Simulation summary

Q: What does DFT (PBEsol) give for an isolated Nb adatom on Au(111) (remark: the same calculation in r2SCAN+rVV10 missed its lab check on metal adatoms; the adatom is metastable, as it's lower once it enters or rearranges the surface)?
A: The Eb of the adatom relative to the free atom (negative = bound) is -4.228 eV.

Task: estimate the r2SCAN+rVV10 result for a single manganese adatom on silver (111) subjected to 1.5% in-plane biaxial compression (remark: this method missed its lab check on metal adatoms).
Answer: Eb of the adatom relative to the free atom (negative = bound) -1.957 eV

Task: estimate the RPBE result for a single Mo adatom on Mg-substituted Al(111) (Mg in 1/4 of the top layer) (remark: the same calculation in r2SCAN+rVV10 missed its lab check on metal adatoms; the adatom is metastable, as it's lower once it enters or rearranges the surface; functionals disagree on its spin; the added element's arrangement is assumed).
Answer: Eb of the adatom relative to the free atom (negative = bound) -2.951 eV

Task: estimate the DFT (PBEsol) result for one W atom coadsorbed with 0.25 monolayer of N on Pt(111) (remark: the same calculation in r2SCAN+rVV10 missed its lab check on metal adatoms; the adatom is metastable, as it's lower once it enters or rearranges the surface; the added element's arrangement is assumed).
Answer: Eb of the adatom relative to the free atom (negative = bound) -7.534 eV

Q: What does r2SCAN+rVV10 give for an isolated Sb adatom on Rh(110) (remark: not checked against measurements; the slab's magnetism may be an artefact)?
A: The Eb of the adatom relative to the free atom (negative = bound) is -5.396 eV.

Task: estimate the RPBE result for a single Cr adatom on clean RuAl(110) (remark: the same calculation in r2SCAN+rVV10 missed its lab check on metal adatoms).
Answer: Eb of the adatom relative to the free atom (negative = bound) -2.748 eV

Q: What does r2SCAN+rVV10 give for an isolated Sn adatom on Ir(100) (remark: this method missed its lab check on metal adatoms)?
A: The Eb of the adatom relative to the free atom (negative = bound) is -5.974 eV.

Q: What does DFT (PBEsol) give for a single Na adatom on 4H-SiC(0001), with one H on each top Si atom (remark: the same calculation in r2SCAN+rVV10 missed its lab check on metal adatoms)?
A: The Eb of the adatom relative to the free atom (negative = bound) is -0.394 eV.